compound, symmetry, system, functional, remark, result
beta-gallium sesquioxide, C2/m, "vacancy–lithium complex (VO–LiGa), with the O site 3-coordinated by Ga (⟨d⟩ = 1.91 Å) and the Ga site 6-coordinated by O (⟨d⟩ = 2.00 Å), net spin moment 1 μ_B at q = -1, 0 μ_B at q = -2, q = -2 metastable", HSE06 hybrid DFT, one charge is never the lowest (negative U); the host also self-traps holes; such values missed their lab check, "spectral width of the emission at T = 0 K (h⁺ capture, initial q = -2) 0.52 eV"
alpha-aluminum(III) oxide, R-3c, "tellurium replacing oxygen (TeO), N↑ − N↓ equivalent to 1 μB at q = +3 and 0 μB at q = +2, higher-lying local minimum at q = +3", HISS, one charge is never the lowest (negative U); such values missed their lab check, "PL band width W(0 K) for electron capture by the +3 state 0.72 eV; spectral width of the emission at T = 0 K (h⁺ capture, initial q = +2) 0.64 eV"
Si2N2O (disilicon dinitride oxide), Cmc21, "chromium replacing silicon (CrSi), M_tot = 3 μ_B at q = -3, M_tot = 4 μ_B at q = -4", HISS, one charge is never the lowest (negative U); the same atoms are lower as another defect; the spin is unsure; an unsure charge correction; such values missed their lab check, "spectral width of the emission at T = 0 K (h⁺ capture, initial q = -4) 0.58 eV"
monoclinic hafnium(IV) oxide, P21/c, "hydrogen–tantalum complex (H(i)–Ta(Hf)), N↑ − N↓ equivalent to 0 μB at q = +2 and 1 μB at q = +1, higher-lying local minimum at q = +1", r2SCAN meta-GGA, one charge is never the lowest (negative U); the pair isn't bound at some charges; the host also self-traps holes; such values missed their lab check, "spectral width of the emission at T = 0 K (h⁺ capture, initial q = +1) 0.55 eV"